crystal & space group & case & theory & remark & result \\
\hline
RuFe₂ZnC & P4/mmm, No. 123 & - & WC & - & net magnetization 0.78 Bohr magnetons per atom \\
CeIn₂ & Cmmm, No. 65 & - & DFT (PBEsol) & - & cell volume per atom 25.4 Å3/atom \\
Cd3ZnSSe3 & P3m1 & +1.5% uniaxial strain along [1-100] & MACE-MPA-0 (machine-learned potential) & - & cell volume per atom 27.7 Å3/atom \\
Y₂AsSb & P3m1, No. 156 & at a pressure of 1.5 GPa & SOGGA & - & cell volume per atom 25.8 Å3/atom \\
Si₃CGe₂ & P4̄m2, No. 115 & - & PBEsol+D3(BJ) & doubtful: it includes the strain energy of another functional's geometry & enthalpy of formation 0.27 eV atom⁻¹ \\
Cd₅Be₃S₇Te & Cm, No. 8 & -1% [010] uniaxial strain & DFT (PBEsol) & - & cell volume per atom 21.1 Å3/atom \\
Hf3ZrPd4Ge4 & Cm & +0.5% uniaxial strain along [100] & DFT (r2SCAN) & - & maximum first-shell bond length around hafnium 3.339 angstrom; ⟨ε_⊥⟩ -0.126 % \\
Ga₂AlB₂As₅ & R3m, No. 160 & ordered R3m structure with 10% unlike-atom pairs & SevenNet-0 (machine-learned potential) & - & enthalpy of formation -0.09 eV atom⁻¹ \\
Pd₁₅AgSn₄ & P4/mmm, No. 123 & - & DFT (r2SCAN) & - & N(E) within ~0.4 eV of E_F 0.589 states/eV per atom; VRH shear modulus G 46.74 GPa; Young's modulus E in the Hill approximation 128.1 GPa; second-order elastic constant C11 199.6 GPa; second-order elastic constant C12 148.6 GPa; second-order elastic constant C13 144.2 GPa \\
KLiZn₃O₄ & Cm, No. 8 & (001) biaxial strain, ε = +1% & TPSS & - & theoretical band gap 1.74 eV \\
Ti5TaCo6 & Cmmm & - & PET-OMat-S (machine-learned potential) & - & cell volume per atom 13.5 Å3/atom \\
thortveitite-type scandium disilicate & - & at a pressure of 10 GPa & DFT (r2SCAN) & - & median energy of optical excitations 10.62 eV \\
InI3 & - & sheet & DFT-LDA & - & electron effective mass m* 0.93 m0 \\
IrNi₂Si₆ & I4/mmm, No. 139 & - & MS2 & - & N(E) within ~0.2 eV of E_F 0.161 states/eV per atom \\
NaIn₂Br₃ & Immm, No. 71 & - & hybrid DFT (HSE06) & - & cell volume per atom 34.0 Å3/atom \\
TaIrCo4 & F-43m & - & hybrid DFT (HSE06) & doubtful: the run may have ended in a false, metastable or unconverged electronic or spin state & net magnetization 1.33 Bohr magnetons per atom \\
ZrTaSi & I4/mmm, No. 139 & - & PET-OMAD-S (machine-learned potential) & - & second-order elastic constant C44 79.45 GPa; Poisson's ratio from the Hill-averaged bulk and shear moduli 0.341 \\
VOBr2 & Immm & spins ferromagnetic & rev-vdW-DF2 & - & cell volume per atom 20.8 Å3/atom \\
BaSrAg₂Au₂Sn₂Se₈ & P2, No. 3 & (001) biaxial strain, ε = +2% & revM11 & - & theoretical E_g^dir 5.268 eV \\
C₁₈H₈N₄O₂ & P2₁/c, No. 14 & at a pressure of 1 GPa & rVV10 & - & theoretical E_g^dir 1.226 eV \\
HfGe₂SiO₈ & Pmmn, No. 59 & - & hybrid DFT (HSE06) & - & theoretical band gap 3.95 eV \\
PtNiAl₂ & Fm3̄m, No. 225 & - & DFT (PBEsol) & - & compression modulus 188 GPa \\
GePBr & P6₃mc, No. 186 & at a pressure of 3 GPa & CHGNet 0.3.0+D3(BJ) (machine-learned potential) & - & lowest zone-center optical phonon frequency (negative if imaginary) 16.97 cm-1 \\
Ti₃Co₃RuAl & C222₁, No. 20 & - & DFT-LDA & doubtful: the smearing may have much effect on the result & net magnetization 0.00 Bohr magnetons per atom \\